According to r2SCAN, AuRhO$_2$ (space group R$\bar{3}$m) (under +5.4% shear between [1$\bar{1}$00] and [0001]) has an E$_{strain}$ of 3.546 meV per atom and a τ$_{shear}$ of 1.663 GPa.

According to PET-OMat-S (machine-learned potential), L21 ZrCo$_2$Al has a heat of formation of -0.5 eV per atom.

At the SCAN level, MgLaNi$_2$Bi$_2$ (space group P$\bar{3}$m1) shows a DOS within ~0.2 eV of E$_F$ of 0.530 states/eV per atom.

At the BEEF-vdW level, Au3Sn (space group Fm-3m) (remark: without LO-TO splitting) shows a top zone-centre optical mode of 93 cm-1.

At the SCAN+rVV10 level, GaVO$_4$ (space group I4$_1$/a) shows a m$_h$* (harmonic average over directions) of 2.538 m_0.

At the HISS level, LaGa$_2$ (space group P6/mmm) (+2% strain along the [1$\bar{1}$00] axis, no transverse cell relaxation) shows a theoretical energy band gap of 0.0 eV. Experiment gives unstrained LaGa2 (P6/mmm) a band gap of 0 eV (a metal, no gap).

According to EAM (force field), Fe$_3$CoNi$_{12}$ (space group P4/mmm) has a Hill-averaged shear modulus G$_H$ of 72.53 GPa, a modulus of elasticity (Hill average) of 189.7 GPa, an elastic modulus C$_{11}$ of 211.5 GPa, an elastic modulus C$_{12}$ of 141.1 GPa, an elastic modulus C$_{13}$ of 141.4 GPa and an elastic modulus C$_{33}$ of 210.8 GPa.

According to LDA, YbNiIn$_2$ (space group Cmcm) (remark: doubtful: it includes the strain energy of another functional's geometry) has a heat of formation of -0.5 eV per atom.

At the r2SCAN level, PdAuSb$_4$ (space group P4/mmm) shows a theoretical energy band gap of 0.0 eV.

At the r2SCAN level, AgZnTe$_2$ (space group I$\bar{4}$2d) shows a heat of formation of -0.2 eV per atom.

At the MACE-MPA-0 (machine-learned potential) level, ordered Na$_{0.5}$K$_{0.5}$InO (space group Cm) shows a lowest zone-centre optic mode frequency (negative when imaginary) of 59.19 cm-1.

At the r2SCAN+D3(BJ) level, NbPt2S4Se2 (space group C2/m) (at 6 GPa) shows an a-axis lattice constant of 17.84 angstrom, a cell parameter along the b axis of 3.519 angstrom, a c lattice constant of 5.233 angstrom, a theoretical density of 7.780 g/cm^3, a mean NN distance of 2.412 angstrom and a d$_{min}$(Pt–first shell) of 2.359 angstrom.

According to MACE-MPA-0 (machine-learned potential), BaHfSn2O6 (space group P4mm) (remark: without LO-TO splitting) has a top zone-centre optical mode of 694 cm-1.

At the PET-OMat-S (machine-learned potential) level, rock-salt ZrS (space group Fm$\bar{3}$m) shows a heat of formation of -1.4 eV per atom.

At the PBEsol level, Lu$_4$FeZn$_3$ (space group P4/mmm) shows an elastic modulus C$_{33}$ of 103.0 GPa, an elastic modulus C$_{44}$ of 54.30 GPa, a VRH Poisson's ratio of 0.298, a polycrystalline longitudinal elastic wave velocity v$_l$ of 3.600 km/s, a transverse acoustic velocity v$_T$ in polycrystalline form of 1.932 km/s and a Debye temperature derived from elastic moduli of 240.0 K.

According to PET-OMat-S (machine-learned potential), FeAg$_8$ (space group I4/mmm) has a Hill-averaged shear modulus G$_H$ of 21.13 GPa, a modulus of elasticity (Hill average) of 58.54 GPa, an elastic modulus C$_{11}$ of 120.8 GPa, an elastic modulus C$_{12}$ of 55.08 GPa, an elastic modulus C$_{13}$ of 79.25 GPa and an elastic modulus C$_{33}$ of 96.09 GPa.

According to MGGAC, ScWNi (space group Imma) has a DOS within ~0.2 eV of E$_F$ of 0.866 states/eV per atom, a spin polarization ratio near the Fermi energy of 20.07 % and a largest on-site spin moment of 0.468 μ_B.

According to r2SCAN, NaNbWO$_6$ (space group P$\bar{4}$2$_1$m) (under biaxial strain of -1% in the (001) plane) has a theoretical energy band gap of 2.8 eV.

At the rev-vdW-DF2 level, W2MoS4Te2 (space group Cm) (+2% uniaxial strain along [010], other dimensions held) (remark: doubtful) shows an electron band mass of 0.71 m_0.

According to AM05, NiAs-type VS (space group P6$_3$/mmc) (at 10 GPa) has a DOS within ~0.2 eV of E$_F$ of 0.642 states/eV per atom and an average Fermi velocity of 4.138 10⁵ m/s.

According to evGW0@r2SCAN, KAg$_3$ZnC$_6$N$_6$ (space group P312) has a theoretical energy band gap of 5.1 eV.

According to optB88-vdW, InGaZnO4 (space group R3m) has a theoretical smallest valence-to-conduction band gap at the same k-point of 1.057 eV. Measurements on InGaZnO4 (R-3m) find a band gap of 3.5 eV (single crystal).

At the rMGGAC level, LiRhSe$_2$ (space group P$\bar{3}$m1) (at 8 GPa) shows a theoretical smallest valence-to-conduction band gap at the same k-point of 1.335 eV.

At the GFN1-xTB (tight binding) level, B1 GaN (under biaxial strain of +0.75% in the (110) plane) shows an E$_{strain}$ of 0.898 meV per atom and a mean in-plane stress (negative in compression) of 1.571 GPa.